At the r2SCAN+rVV10 shifted to the HSE06 gap level, AmPbI₄ (C2/m, no. 12) shows a calculated onset above band gap of 0.36 eV, an onset of direct absorption at 10 per μm of 3.04 eV, a direct absorption at 589 nm of 0.45 per μm and an efficiency of an ideal solar cell 0.5 μm thick by direct absorption of 16.9 %. According to r2SCAN+rVV10, Cs₃As₂Cl₉ (P3̄m1, no. 164) has a hole mass (in the ab plane) of 1.9 m_e and a hole mass (along c) of 0.63 m_e.